Computed values

Within ωB97M-V/SMD//B3LYP-D4 with no outer waters, [Au(NH2OH)(OH)](aq) (linear, singlet, ligand bound by 1 amine N, protonated at O on N; ligand, in any protonation state: hydroxylamine) is found to have an IAO charge on Au of 0.47 e, an IAO charge on the NH2OH ligand of 0.23 e, an IAO partial charge of the OH ligand of -0.69 e and a maximum hydrogen IAO charge of 0.427 e.